Simulation summary

compound  space group  case  theory  remark  result
γ-InSe  R3m  B(Se), substitutional 3a site bonded to 3 In, mean bond length at the site 2.65 Å, atoms exchanged with the pure elemental phases  DFT-HSE06  not checked against measurements  formation energy (EF = Eg/2) 4.31 eV; q minimizing the formation energy E_f(q) at EF = Eg/2 above the VBM -1 e; formation energy in the 0 charge state with the Fermi level at the valence band maximum 4.54 eV; formation energy in the -1 charge state with the Fermi level at the valence band maximum 4.89 eV
rhombohedral Bi2Te3  R-3m  Cu on Bi's site, with the pure elements as reservoirs  rev-vdW-DF2 with HSE06 band edges  not checked against measurements  formation energy (EF = Eg/2) 1.15 eV; q minimizing the formation energy E_f(q) at EF = Eg/2 above the VBM -2 e
BN  F-43m  interstitial Cu, with the pure elements as reservoirs  rev-vdW-DF2 with HSE06 band edges  a lower state may be missing; not checked against measurements  formation energy (EF = Eg/2) 13.45 eV; q minimizing the formation energy E_f(q) at EF = Eg/2 above the VBM 1 e
tetragonal GeSi3  P-4m2  Y(Si), ordered alloy, Wyckoff position 2g with 2 Si and 2 Ge neighbors at an average distance of 2.38 Å, chemical potentials of the pure elements  r2SCAN with HSE06 band edges  not converged with the cell's size; not checked against measurements  formation energy (EF = Eg/2) 2.12 eV; q minimizing the formation energy E_f(q) at EF = Eg/2 above the VBM -1 e